Computed values

Calculations on a Hf atom (bonded to 6 O at 1.99 to 2.59 Å and 1 H at 2.03 Å; bonded to the added H; 0.8 Å into the orthorhombic Hf0.5Zr0.5O2 from the interface) at an O vacancy with added 2 H (charge +2; at the interface) in a stack of orthorhombic Hf0.5Zr0.5O2(100) on amorphous SiO2 with hybrid DFT (HSE06) (remark: one small model of the interface; the alloy is an ordered stand-in) yield an intrinsic-atomic-orbital (IAO) charge of Hf (ground state) of 1.55 e.